formula  symmetry  system  functional  result
ScMn$_2$Fe$_4$Sn$_6$  Cmmm, #65  -  r2SCAN meta-GGA  crystallographic density D$_x$ 7.94 g/cm3; signed distance to the hull of all other phases (positive above) 12 meV per atom; atomisation energy per atom 3.86 eV per atom; D(E$_F$) 0.40 per eV per atom
KLi2SbTe4  I-42m  (110) surface  r²SCAN+rVV10  surface energy γ 0.34 J m⁻²